First-principles data

DD-PBE0 predicts that amorphous gallium zinc oxide (5:1 Ga:Zn) with one O replaced by F (at an O site originally bonded to Ga at 1.90 Å, Ga at 1.92 Å, Zn at 2.01 Å, Zn at 2.12 Å) (remark: a learned potential made the glass; not checked against measurements; one site in one model) has a V_O filling energy per ½F₂ (charge 0 vacant, +1 occupied, εF at the CBM, negative if energy is released) of -3.31 eV and a V_O filling energy per ½F₂ (charge +2 vacant, +1 occupied, εF at the CBM, negative if energy is released) of -6.13 eV.